| compound | symmetry | method | result |
|---|---|---|---|
| HgKPS4 | P21/m | r2SCAN+rVV10 | mean Bader basin volume (K) 21.8 Å³; mean Bader basin volume (Hg) 21.4 Å³; mean Bader basin volume (P) 9.8 Å³; mean Bader basin volume (S) 29.6 Å³ |
| NbFe2Ba3O9 | P-3m1 | r2SCAN+U | nearest neighbours (Fe–O) 1.99 Å; nearest neighbours (Nb–O) 2.00 Å; nearest neighbours (Ba–O) 2.82 Å |
| Ca5YPd6 | Cmmm | DFT-r2SCAN | field gradient Vzz (Y) 0.66 ×10²¹ V/m²; field gradient's asymmetry (Y) 0.74 |
| Ag6PdMg5 | Immm | DFT-r2SCAN | colour CIELAB (L*) 85; colour CIELAB (a*) 9; colour CIELAB (b*) -3; colour CIELAB (C*) 10 |